First-principles data

- diamond cubic silicon [Fd-3m, #227], defect pair of a lattice vacancy and a lattice vacancy, charge +1, spin 1/2, about C2h symmetry, nucleus: Si with 4 Si at 2.35 to 2.37 Å, 3.8 Å from the atom with the most spin, mean of 2 alike: HSE06 (remark: the ground state is unsure; not the lowest state that a search found; the isotropic part lacks core polarization) ²⁹Si a_iso -20.1 MHz, b(²⁹Si) (A∥ = a + 2b) -2.58 MHz